H interstitial in amorphous In2O3, charge -1, as a hydroxyl whose O is bonded to In at 2.34 Å, In at 2.37 Å, In at 2.38 Å, In at 2.48 Å, with the next O 1.76 Å from H
functional: r2SCAN meta-GGA
remark: a learned potential made the glass; this method's wavenumbers just missed their lab check
harmonic O-H stretch wavenumber: 3365 cm-1
O-H bond length: 0.983 Å
Bader charge of H: 0.60 e

TiAl (titanium monoaluminide) (P4/mmm, No. 123), unsupported nanowire of diameter 1.28 nm with its axis along [100], made, indices of the four-atom cell, 32 atoms per repeat, as Al16Ti16, 300 K, current along the wire
functional: RPBE on rescaled r²SCAN geometries
remark: not checked against measurements
ballistic conductance: 4.37 G₀
ballistic conductance per cross-sectional area: 0.256 ×10¹⁵ S/m²
ratio to the bulk's ballistic conductance per area: 0.301
ratio to the bulk's conductivity (at the same constant relaxation time): 0.101
share of the ballistic conductance in the majority spin channel: 51 %

bare Ru(0001) slab, surface Ru atom (bonded to 9 Ru, and to O and C of the adsorbate; level with the adsorbate-free surface's top heavy atom; one of 2 alike) beside intact adsorbed Co(CO)3(NO), coverage 0.99 per nm²
functional: r²SCAN ΔSCF on r²SCAN+rVV10 geometries
remark: its lab check passed, but had no case like this; partly dissociated, with a bond stretched by over 18%
core-level Ru 3d5/2 binding energy (from the Fermi level, calibrated to one measured line): 279.80 eV
core-level Ru 3d5/2 binding-energy shift (relative to the substrate's own line): -0.20 eV
initial-state part of the Ru 3d5/2 shift (relative to the substrate's own line): -0.15 eV
final-state (screening) part of the Ru 3d5/2 shift (relative to the substrate's own line): -0.05 eV

N in place of O in the a-HfO2 stack between TiN(001) electrodes, 4.5 Å from the electrode's outer plane at interface 1, in the amorphous HfO2, at a site bonded to 3 Hf, 8.6×10¹³ per cm²
functional: HSE06 hybrid DFT
remark: one site in one model; the defect moves or rebonds away from this site; includes a wider rearrangement of the stack; not checked against measurements
formation energy at the electrode's Fermi level (against N2 molecules and O2 molecules): 2.90 eV

CH3CHCH2 on the (001) face of Al/Cu-terminated η2-CuAl in the b < c < a setting
functional: detailed balance with unit sticking on r²SCAN+rVV10//rev-vdW-DF2
remark: the same calculation in rev-vdW-DF2 missed its lab check on binding energies
log10 of the desorption rate constant in s⁻¹ (200 °C): 4.7
log10 of the desorption rate constant in s⁻¹ (300 °C): 6.9
log10 of the desorption rate constant in s⁻¹ (400 °C): 8.5

GaN (gallium mononitride) (P6_3mc, No. 186), F substituting for N at an undissociated basal screw dislocation, Burgers vector 1/3⟨11-20⟩, line along ⟨11-20⟩, core structure: shuffle set, in the middle of a six-membered ring, one defect per 12.7 Å of line
functional: r2SCAN meta-GGA
distance from F to its nearest atom (in the bulk, charge +2): 2.19 Å
Löwdin charge of F (in the bulk, charge +2): -0.41 e

gaseous RhH(EtCp)(SH)(CO)
functional: ωB97X-D3(BJ)
dipole moment: 4.18 D

short-circuited Cr(001)/PbZr0.5Ti0.5O3(001)/Cr(001) capacitor with a tetragonal P4mm film, 16 cation planes thick, ending in (Zr,Ti)O2 below and PbO above, ordered alloy, bcc Cr strained to fit the film, abrupt single-domain model, polarized toward the top interface, planes counted from the interface that the polarization points away from
functional: r²SCAN+rVV10
remark: not checked against measurements
out-of-plane polar cation-anion offset in cation plane 7: 0.36 Å
out-of-plane polar cation-anion offset in cation plane 8: 0.48 Å
out-of-plane polar cation-anion offset in cation plane 9: 0.36 Å
out-of-plane polar cation-anion offset in cation plane 10: 0.48 Å
out-of-plane polar cation-anion offset in cation plane 11: 0.36 Å
out-of-plane polar cation-anion offset in cation plane 12: 0.47 Å

amorphous InGaZnO_x (In/Ga/Zn molar ratio 10/1/1), O atom (bonded to 3 In and 1 Zn at 1.91 to 2.50 Å), defect-free, quenched sample 7
functional: r2SCAN meta-GGA
remark: such values missed their lab check; a learned potential made the glass
quadrupole coupling C_Q of ¹⁷O: 2.03 MHz
field-gradient asymmetry η: 0.62

amorphous InGaZnO_x (In/Ga/Zn molar ratio 5/1/6), O atom (bonded to 2 In and 2 Zn at 1.98 to 2.33 Å), defect-free, quenched sample 5
functional: HSE06 on r²SCAN geometries
remark: such values missed their lab check; a learned potential made the glass
quadrupole coupling C_Q of ¹⁷O: 1.76 MHz

charge-compensated Ga-doped tetragonal ZrO2 (P42/nmc) with Ga on 6.25% of cation sites and vacancies on 1.56% of O sites, clamped to the polar phase's (001) plane at -1% biaxial strain, in its own lowest orientation, one quasi-random Zr30Ga2O63 cell
functional: HSE06 on r²SCAN+rVV10 geometries
remark: not checked against measurements
highest filled level relative to the polar Pca21 film's (aligned at the anions): -0.17 eV
lowest empty level relative to the polar Pca21 film's (aligned at the anions): 0.14 eV

MgZnO2 (Pmc21) with 12.5% of the Zn sites occupied by Ce (2.6×10²¹ cm⁻³), ordered alloy, periodic array of neutral dopants, at the undoped r2SCAN lattice, no spin-orbit coupling
functional: LAK on r²SCAN geometries
remark: not checked against measurements; one dopant per cell can't show mixed charge states
number of free electrons per dopant: 1

wurtzite ZnO (P63mc), In on Zn's site next to a vacancy of O, net spin 1 μB at charge +2 and 0 μB at charge +1
functional: HSE06 hybrid DFT
remark: one charge is never the lowest (negative U); the pair isn't bound at some charges
transition level above valence band (+2/+1): 0.52 eV
transition level below conduction band (+2/+1): 2.02 eV

the reaction Al(N(CH3)2)3I* → Al(N(CH3)2)3* + I* on Al/Cu-terminated θ-CuAl2(101)
functional: optB88-vdW//rev-vdW-DF2
remark: the same calculation in rev-vdW-DF2 missed its lab check
activation barrier from the adsorbed reactant: 0.57 eV

NH2 adsorbed on Mo(321) precovered with 1.2 PhEt per nm², 1.67 nm² cell, PhEt: ethylbenzene
functional: rev-vdW-DF2
remark: this method missed its lab check on clean surfaces
formation energy (against NH3(g) and H2(g)): -1.68 eV

amorphous In-Ga-Zn oxide (In:Ga:Zn = 1:3:6), Zn atom (bonded to 4 O; 3.92 Å from the defect) at an O vacancy holding two H (charge +2; as one H on metal and a hydroxyl; the missing O was bonded to 2 Ga and 1 Zn; nearest metals Ga at 1.8 Å, Ga at 1.9 Å, Zn at 2.6 Å, Zn at 3.2 Å and Ga at 3.4 Å)
functional: LAK on r²SCAN geometries
remark: such values missed their lab check; a learned potential made the glass; the sign means little, as η is near 1
quadrupole coupling C_Q of ⁶⁷Zn: 12.0 MHz

reactant complex of the gas-phase reaction Ru(C2H5)Cp(CO)2 + Si(NH2)(OSiH3)3 → Ru(NHSi(OSiH3)3)Cp(CO)2 + C2H6, singlet; second reactant: a molecular model of an amino group on oxide; surface modeled: silicon oxynitride
functional: PW6B95-D3(BJ)//ωB97X-D3(BJ)
remark: not checked against measurements
enthalpy at 298 K relative to the separated reactants: -31.4 kJ/mol

reaction Ni(CH3CH(CH2)CH3)Cl* → Ni(CH3C(CH2)CH3)Cl* + H* on Al-terminated NiAl(100)
functional: harmonic transition-state theory on RPBE//rev-vdW-DF2
remark: the barrier may be too low, as DFT didn't follow the whole path
log10 of the forward rate constant in s⁻¹ (200 °C): 9.5
log10 of the forward rate constant in s⁻¹ (300 °C): 10.1
log10 of the forward rate constant in s⁻¹ (400 °C): 10.5

GaAs (gallium monoarsenide) (F-43m, No. 216), H interstitial at the perfect screw (0°) dislocation, Burgers vector 1/2⟨110⟩, line along ⟨110⟩, core structure: glide set, reconstructed with a double period, one defect per 16.0 Å of line
functional: r2SCAN meta-GGA
distance from H to its nearest atom (at the core, charge +1): 1.78 Å
Löwdin charge of H (at the core, charge +1): -0.11 e
distance of its best site from the core's centre (charge +1): 0.9 Å
excess Voronoi volume of its best site in the clean core (charge +1): 3.7 %

wz-AlN:Mg,Ge with 4.17% Mg and 4.17% Ge as percentages of all cation sites, stress-free, one quasi-random Al44Mg2Ge2N48 cell, lowest unconstrained path found for polarization reversal in 48 formula units
functional: HSE06 on r²SCAN+rVV10 geometries
remark: not checked against measurements
switching barrier: 87.9 meV per formula unit

single-layer CuBiP2S6 with the CuInP2S6 structure, in a form with no polar shift, on its own relaxed lattice
functional: r2SCAN meta-GGA
remark: not checked against measurements
energy relative to the polar form: 296.65 meV per 10-atom cell

bare Pt(111), ordered monolayer of the phosphonic acid C11H25O4P (R-PO(OH)2 → RPO3H* + ½ H2, R = 11-hydroxyundecyl), 5 molecules per nm², 1 per cell
functional: rev-vdW-DF2
remark: includes a rearrangement of the surface
number of gauche bonds in the tails: 0 per cell
mean number of bonds to the surface: 2 per molecule
mean bond length from the molecule's O to the surface's Pt: 2.17 Å

α-quartz germanium oxide, Be substituting for Ge (Be_{Ge})
functional: r2SCAN meta-GGA
distance from the Be atom to its nearest neighbour, O (charge +3): 1.56 Å
displacement of the Be atom from the lattice site (charge +3): 2.46 Å
distance from the Be atom to its nearest neighbour, O (charge +2): 1.45 Å
displacement of the Be atom from the lattice site (charge +2): 0.71 Å
distance from the Be atom to its nearest neighbour, O (charge -1): 1.58 Å
displacement of the Be atom from the lattice site (charge -1): 0.14 Å

α-cristobalite SiO2(101) surface with 4.9 single silanol groups/nm², reaction O-Ta(NMe2)4* + OH → O-Ta(NMe2)3(NMeCH2)* + H2O (hydrogen abstraction by a radical; following O-H* + Ta(NMe2)5 → O-Ta(NMe2)4* + HNMe2; the grafted Ta is bonded to one O of the surface), 1.63 nm² cell
functional: RPBE//r²SCAN+rVV10
remark: not checked against measurements; no saddle was found
overall barrier (largest rise from any state to a later one, desorption included): 0.06 eV